| crystal | symmetry | functional | remark | result |
|---|---|---|---|---|
| RbCaNdCl6 | P-31c | HSE06 hybrid DFT | 4f levels left out | computed lowest direct bandgap 6.63 eV |
| orthorhombic K<sub>4</sub>BiH | Cmcm | HSE06 hybrid DFT | - | computed lowest direct bandgap 1.45 eV; computed electronic band gap E<sub>g</sub> with SOC included 1.09 eV; computed SOC-corrected minimum direct gap 1.09 eV |
| monoclinic In<sub>2</sub>Mo<sub>2</sub>O<sub>7</sub>(SeO<sub>3</sub>)<sub>2</sub>·H<sub>2</sub>O | C2/c | HSE06 hybrid DFT | - | computed lowest direct bandgap 4.53 eV; computed electronic band gap E<sub>g</sub> with SOC included 4.48 eV |
| triclinic RbNa<sub>2</sub>(O<sub>2</sub>)<sub>2</sub> | P1 | HSE06 hybrid DFT | - | computed lowest direct bandgap 0.21 eV |
| triclinic C<sub>11</sub>H<sub>13</sub>N<sub>5</sub>O<sub>6</sub> | P-1 | r²SCAN+rVV10 | - | computed lowest direct bandgap 2.35 eV |
| monoclinic LiPbLaSe<sub>3</sub> | P2<sub>1</sub>/m | r²SCAN+rVV10 | - | computed lowest direct bandgap 2.02 eV; computed electronic band gap E<sub>g</sub> with SOC included 1.80 eV |
| rhombohedral Sr<sub>9</sub>Ni<sub>7</sub>O<sub>21</sub> | R-3c | HSE06 hybrid DFT | - | computed lowest direct bandgap 2.68 eV |
| LiPaMoO4 | C2/m | HSE06 hybrid DFT | - | computed lowest direct bandgap 1.81 eV |
| Na2U2O5F2 | I4/mmm | HSE06 hybrid DFT | - | computed lowest direct bandgap 3.88 eV |
| triclinic C<sub>15</sub>H<sub>12</sub>N<sub>4</sub>O<sub>4</sub>S | P-1 | HSE06 hybrid DFT | - | computed lowest direct bandgap 2.83 eV; computed electronic band gap E<sub>g</sub> with SOC included 2.83 eV |
| Li2Ba2US5 | C2/m | r2SCAN meta-GGA | - | computed lowest direct bandgap 0.94 eV; computed electronic band gap E<sub>g</sub> with SOC included 0.54 eV |
| triclinic K<sub>2</sub>GeSe<sub>3</sub> | P-1 | HSE06 hybrid DFT | - | computed lowest direct bandgap 2.77 eV; computed electronic band gap E<sub>g</sub> with SOC included 2.66 eV |